Computed values

r²SCAN predicts that rhenium aluminum silicide (ReAlSi) (space group C2/m) has a ρ of 9.94 g/cm^3, an energy relative to the most stable decomposition products of 57 meV atom⁻¹, an E_coh per atom of 5.68 eV per atom and a N(EF) of 0.01 per eV per atom. r²SCAN+rVV10 gives thallium indium chloride (TlInCl2) (space group Pmmn) a ρ of 5.87 g/cm^3 and an E_coh per atom of 2.99 eV per atom. r²SCAN predicts that KIr2Si2 (space group I4/mmm) has a ρ of 8.60 g/cm^3, an energy relative to the most stable decomposition products of 42 meV atom⁻¹, an E_coh per atom of 5.44 eV per atom and a N(EF) of 0.40 per eV per atom. r²SCAN predicts that lanthanum scandium oxide (La17Sc15O48) (space group P-1) has a ρ of 5.82 g/cm^3, an energy relative to the most stable decomposition products of 20 meV atom⁻¹ and an E_coh per atom of 7.10 eV per atom. r²SCAN predicts that Li2InBTe4 (space group I-4) has a ρ of 4.73 g/cm^3, an energy relative to the most stable decomposition products of 104 meV atom⁻¹ and an E_coh per atom of 3.11 eV per atom. PBEsol predicts that vanadium dioxide fluoride (space group Pc) has a ρ of 3.30 g/cm^3. r²SCAN predicts that sodium zinc germanide (Na6ZnGe2) (space group C2/m) has a ρ of 2.60 g/cm^3, an energy relative to the most stable decomposition products of -18 meV atom⁻¹, an E_coh per atom of 1.90 eV per atom and a N(EF) of 0.01 per eV per atom. r²SCAN+rVV10 gives potassium nickel phosphide (K2NiP) (space group P-6m2) a ρ of 2.52 g/cm^3, an energy relative to the most stable decomposition products of 60 meV atom⁻¹, an E_coh per atom of 2.91 eV per atom and a N(EF) of 0.32 per eV per atom. r²SCAN gives GeSi2O6 (space group P4_2/mnm) a ρ of 5.01 g/cm^3, an energy relative to the most stable decomposition products of 112 meV atom⁻¹ and an E_coh per atom of 5.87 eV per atom. r²SCAN predicts that ilmenite-type zinc metagermanate (space group R-3) has a ρ of 6.26 g/cm^3, an energy relative to the most stable decomposition products of 10 meV atom⁻¹ and an E_coh per atom of 4.53 eV per atom. r²SCAN+rVV10 gives SrAl2O(BO3)2 (space group R-3c) a ρ of 2.75 g/cm^3, an energy relative to the most stable decomposition products of 59 meV atom⁻¹ and an E_coh per atom of 6.58 eV per atom. rev-vdW-DF2 gives (HF)3(NO2F) (space group P1) a ρ of 1.64 g/cm^3 and an energy relative to the most stable decomposition products of 10 meV atom⁻¹. r²SCAN predicts that the K-Li-Pd compound KLi2Pd2 (space group P4/nmm) has a ρ of 3.80 g/cm^3, an energy relative to the most stable decomposition products of 88 meV atom⁻¹, an E_coh per atom of 2.68 eV per atom and a N(EF) of 0.30 per eV per atom. Experimentally, TiS2 (P-3m1) has a density of 3.22 g/cm³ (approximate) and a cohesive energy of 4.94 eV per atom (heats of formation). r²SCAN+rVV10 predicts that 1T-titanium disulphide has a ρ of 3.22 g/cm^3 and an E_coh per atom of 5.20 eV per atom. r²SCAN+rVV10 predicts that Au4Sn5 (space group Imm2) has a ρ of 10.71 g/cm^3, an energy relative to the most stable decomposition products of 78 meV atom⁻¹, an E_coh per atom of 3.67 eV per atom and a N(EF) of 0.49 per eV per atom. r²SCAN predicts that Ga3Si2P3 (space group R3m) has a ρ of 3.67 g/cm^3 and an E_coh per atom of 3.88 eV per atom.